Calculated properties

1. Sc2MoZn (P4/mmm): MS1 density of states N(E) averaged over approximately EF ± 0.2 eV 1.183 states/eV per atom, average electron speed at the Fermi level 3.453 10⁵ m/s
2. rhombohedral In2Al3P2Sb3 (R3m), at 1 GPa: PBEsol (remark: without LO-TO splitting) maximum zone-center phonon frequency (no LO-TO splitting) 431 cm-1